Calculated properties

1. threefold-coordinated Si atom (O_3≡Si•) near the interface of SiO2 on Si(001) (model 3), 3.6 Å into the amorphous SiO2 from interface 2, total charge 0, reaction: Si• + NH3 → Si-NH2 + H: r2SCAN+rVV10 (remark: one path at one site in one model; the bonds that change differ from those named; not checked against measurements) E_TS relative to neutral DB + NH3(g) -0.17 eV